DFT results

At the r2SCAN+rVV10 level, the band of the Si-P stretch of PH2 bonded to Si (mixed with the skeletal bend at Si bonded to C, P and two Si; skeletal bend at CH bonded to three Si; one mode per cell) at the reacting site after the step PH3(g) → PH2* + H* (at the two atoms of one dimer (bare Si and bare C)) on clean Si(001)-2×1 (2.4 nm² cell) (remark: the product may have lower forms; less sure, as it couples to atoms that were held) shows a harmonic frequency ω of 490 cm-1.
According to r2SCAN+rVV10, the band of the C-H stretch of CH bonded to two C and Hf (5 modes per cell) at the reacting site before the step O-Hf(C5H5)(NMe2)2* → O-HfH(C5H5)(NMe2)* + MeN=CH2 (earlier: HfCp(NMe2)3 binds at O-H and loses NMe2 as HNMe2) on hydroxylated α-cristobalite SiO2(101) (single silanols, 4.9 OH/nm²) (slab model with a cell area of 1.6 nm²) (remark: such values missed their lab check in r2SCAN+rVV10) has an intensity-weighted harmonic frequency ΣI_iω_i/ΣI_i of 3227 cm-1, an anharmonic wavenumber estimated from a Morse potential of 3102 cm-1 and a harmonic frequency ω of the deuterated analog (D for H) of 2397 cm-1.